Calculated properties

compound & space group & case & method & remark & energy of substitution [eV] \\
\hline
Sn$_3$Ge$_3$Se$_5$Te & P3m1, #156 & point defect $\mathrm{Bi_{Sn}}$ (site 2 of 3), 1 in 9 & DFT-HSE06 & doubtful: it includes the strain energy of another functional's geometry & 0.9 \\
CaCo$_3$B$_2$ & P6/mmm, #191 & point defect $\mathrm{La_{Ca}}$, 1 in 6 & SevenNet-l3i5 (machine-learned potential) & - & -0.3 \\
HfNb$_2$Mo$_3$ & P4/mmm, #123 & point defect $\mathrm{Ta_{Nb}}$, 1 in 8 & PET-OMat-S (machine-learned potential) & - & -0.2 \\
Hf5Si3 & P63/mcm & In substituting for Hf (15-fold site), 1 in 20 & OFR2 & doubtful: it includes the strain energy of another functional's geometry & 2.1 \\
InGaSe$_2$ & Pmma, #51 & point defect $\mathrm{Cd_{In}}$, 1 in 8 & HSE06+D3(BJ) & doubtful: it includes the strain energy of another functional's geometry & 1.1 \\
WAlO4 & Cmmm & La substituting for W, 1 in 4 & rMS-RPBEl & doubtful: it includes the strain energy of another functional's geometry & -3.1 \\
RuAl6 & Cmcm & Ge substituting for Ru, 1 in 4 & SOGGA11 & doubtful: it includes the strain energy of another functional's geometry & 3.7 \\
SrMgPdSi$_2$ & I-4m2, #119 & point defect $\mathrm{Pt_{Pd}}$, 1 in 5 & r²SCAN+rVV10 & - & -0.5 \\